{"compound": "orthorhombic O₉P₃Sb", "space_group": "C222₁", "method": "DFT (r2SCAN)", "remark": "elastically unstable", "ρ [g cm⁻³]": 3.45}
{"compound": "C28H32ClCuN8S4", "space_group": "I-4", "method": "r2SCAN+rVV10", "ρ [g cm⁻³]": 1.47}
{"compound": "tetragonal AgAu₄Ca₂Ga₃", "space_group": "P4̄m2", "method": "DFT (r2SCAN)", "ρ [g cm⁻³]": 9.52}
{"compound": "BiCuGe2S6", "space_group": "C2/c", "method": "DFT (r2SCAN)", "ρ [g cm⁻³]": 4.40}
{"compound": "trigonal AsTe", "space_group": "P3̄m1", "method": "r2SCAN+rVV10", "ρ [g cm⁻³]": 6.29}
{"compound": "orthorhombic AlCoNb", "space_group": "Amm2", "method": "DFT (r2SCAN)", "ρ [g cm⁻³]": 7.05}
{"compound": "Ba2Zn4InSn3", "space_group": "P-4m2", "method": "DFT (r2SCAN)", "ρ [g cm⁻³]": 6.58}
{"compound": "NiPd3", "space_group": "I4/mmm", "method": "DFT (r2SCAN)", "ρ [g cm⁻³]": 11.2}
{"compound": "tetragonal Ba₂PPd₄Sb₃", "space_group": "P4̄m2", "method": "DFT (r2SCAN)", "ρ [g cm⁻³]": 7.78}
{"compound": "trigonal NiO₆RuTe", "space_group": "P3̄1c", "method": "r2SCAN+U", "ρ [g cm⁻³]": 6.43}
{"compound": "tetragonal Au₃BiGa₄Sr₂", "space_group": "P4̄m2", "method": "DFT (r2SCAN)", "ρ [g cm⁻³]": 9.12}
{"compound": "monoclinic BBiTi₄", "space_group": "P2₁/m", "method": "DFT (r2SCAN)", "ρ [g cm⁻³]": 6.93}
{"compound": "tetragonal Ba₄MgZn", "space_group": "P4/mmm", "method": "DFT (r2SCAN)", "ρ [g cm⁻³]": 3.75}
{"compound": "orthorhombic AuCa₂Ga₃", "space_group": "Fmmm", "method": "DFT (r2SCAN)", "ρ [g cm⁻³]": 6.23}
{"compound": "monoclinic Al₂Ba₃Cu₂F₁₆", "space_group": "P2₁", "method": "DFT (r2SCAN)", "ρ [g cm⁻³]": 4.82}
{"compound": "ZnVO3", "space_group": "C2/c", "method": "r2SCAN+U", "ρ [g cm⁻³]": 5.06}
{"compound": "orthorhombic AgBiF₂Se", "space_group": "Cmcm", "method": "DFT (r2SCAN)", "ρ [g cm⁻³]": 6.63}
{"compound": "MoSe2", "space_group": "P-6m2", "method": "r2SCAN+rVV10", "remark": "elastically unstable", "ρ [g cm⁻³]": 6.23, "experimental value": "MoSe2 (P63/mmc): density = 6.9 g/cm³"}
{"compound": "TiTaO4", "space_group": "Cmmm", "method": "r2SCAN+U", "ρ [g cm⁻³]": 7.07}
{"compound": "tetragonal BaCaSrZn", "space_group": "P4mm", "method": "DFT (r2SCAN)", "ρ [g cm⁻³]": 3.38}
{"compound": "monoclinic AgS₄SrTa", "space_group": "P2₁/m", "method": "r2SCAN+rVV10", "ρ [g cm⁻³]": 4.96}
{"compound": "CuIn6Sb2", "space_group": "P-62m", "method": "r2SCAN+rVV10", "remark": "elastically unstable", "ρ [g cm⁻³]": 7.33}
{"compound": "tetragonal Ba₂O₆SnTa", "space_group": "I4/m", "method": "DFT (r2SCAN)", "ρ [g cm⁻³]": 7.46}
{"compound": "rhombohedral O₁₂P₃TeTi", "space_group": "R3c", "method": "DFT (r2SCAN)", "remark": "metallic, and in good metals electrons carry most of the heat", "ρ [g cm⁻³]": 3.22, "longitudinal speed of sound [km s⁻¹]": 6.37, "transverse sound velocity [km s⁻¹]": 3.44, "average speed of sound [km s⁻¹]": 3.84, "Debye temperature θD [K]": 475, "minimal lattice thermal conductivity (k_min) [W/m·K]": 1.3}
{"compound": "monoclinic Mg₂PtZn₆", "space_group": "C2/m", "method": "DFT (r2SCAN)", "remark": "elastically unstable", "ρ [g cm⁻³]": 7.40}
{"compound": "orthorhombic Mg₂SrZn₃", "space_group": "Cmcm", "method": "DFT (r2SCAN)", "ρ [g cm⁻³]": 4.10}
{"compound": "orthorhombic F₃KMn", "space_group": "Pnma", "method": "r2SCAN+U", "ρ [g cm⁻³]": 3.42, "experimental value": "F3KMn (perovskite, Pm-3m): density = 3.42 g/cm³"}
{"compound": "tetragonal AgAuGaMn", "space_group": "P4̄m2", "method": "DFT (r2SCAN)", "ρ [g cm⁻³]": 10.9}
{"compound": "Ca2Ag2IrO6", "space_group": "C2/m", "method": "DFT (r2SCAN)", "ρ [g cm⁻³]": 5.45}
{"compound": "monoclinic AlBaSe₄Y", "space_group": "P2₁/m", "method": "r2SCAN+rVV10", "ρ [g cm⁻³]": 4.88}
{"compound": "orthorhombic AlCePd₂", "space_group": "Pnma", "method": "DFT (r2SCAN)", "ρ [g cm⁻³]": 8.10}
{"compound": "monoclinic CaCrFMgO₄", "space_group": "C2/c", "method": "r2SCAN+U", "ρ [g cm⁻³]": 3.40}